{"compound": "CaBi4O9", "space_group": "P2/c", "method": "r2SCAN+rVV10", "ΔE_f [eV per atom]": -1.48}
{"compound": "kesterite Cu2ZnGeS4", "space_group": "I-4", "system": "temperature: 300, bands: hse06, carriers: electrons, doping: 19", "method": "phonons at Γ and the response to a field (r2SCAN)", "static permittivity entered in the AMSET transport calculation": 10.4, "ħω_po [meV]": 38}
{"compound": "CaHgIn2", "space_group": "I4/mmm", "method": "anisotropic Eliashberg theory in r2SCAN", "Tc within anisotropic Migdal-Eliashberg theory at the r2SCAN level [K]": 1.7}
{"compound": "Al4Te2Se3", "space_group": "C2/m", "method": "r2SCAN+rVV10", "bulk modulus B_0 [GPa]": 59}
{"compound": "BiAl2S4", "space_group": "P4/nnc", "method": "r2SCAN", "lattice thermal conductivity along the most conductive direction at 300 K (BTE, r2SCAN) [W m-1 K-1]": 8.29}
{"compound": "Hf2Se", "space_group": "P63/mmc", "method": "optB86b-vdW", "cell volume per atom [A^3/atom]": 20.6}
{"compound": "RbCuHfTe3", "space_group": "P21/m", "system": "(001) slab", "method": "r2SCAN", "surface energy per unit area [J m⁻²]": 0.24}
{"compound": "Nb2Ru6B", "space_group": "Fm-3m", "method": "r2SCAN", "line resistivity at 8 nm linewidth and 300 K (square cross-section, r2SCAN) [micro-ohm cm]": 32.8}
{"compound": "Mo3B2", "space_group": "P4/mbm", "method": "linear response in PBEsol", "electron-phonon coupling constant λ": 0.62}
{"compound": "Heusler Ni2HfAl", "space_group": "Fm-3m", "method": "LDA", "cell volume per atom [A^3/atom]": 13.2}
{"compound": "Sm3CuSiS7", "space_group": "P63", "method": "BSE on r2SCAN", "S K-edge linear dichroism [Mb]": 0.04, "E_CBM − E_peak for the first S K-edge XANES peak (BSE) [eV]": -2.0}
{"compound": "AlVSe2O8", "space_group": "P21/c", "method": "r2SCAN+U+rVV10", "shear modulus of elasticity [GPa]": 31, "Young's modulus E [GPa]": 76}
{"compound": "Ag2SiO3", "space_group": "P212121", "method": "r2SCAN", "magnetic moment [μ_B/atom]": 0.00}
{"compound": "Th5As4Te", "space_group": "R-3m", "system": "spin-orbit: if heavy", "method": "the bands' velocities (r2SCAN, with PBEsol's spin-orbit correction)", "r2SCAN plasma frequency [eV]": 3.55}
{"compound": "Pa3Au4Zn2", "space_group": "C2/m", "system": "(40-1) slab", "method": "r2SCAN+rVV10", "surface energy per unit area [J m⁻²]": 1.69}
{"compound": "ScIrGe", "space_group": "P-62m", "method": "r2SCAN", "bulk modulus B_0 [GPa]": 177}